- Si(111):H (1 H per top Si), etch step (*Si)3Si• + CHF3(g) → (*Si)3SiF + CHF2(g) (the dangling bond taking F from CHF3), computational cell spanning 1.15 nm² in the surface plane: rev-vdW-DF2//r2SCAN+rVV10 (remark: not checked against measurements) E<sub>ads</sub> of the reactant (negative if bound) -0.13 eV, reaction energy from separated reactants to separated products -0.29 eV, energy change on forming the adsorbed products from the separated reactants -0.43 eV, E<sub>des</sub> of the gaseous product 0.14 eV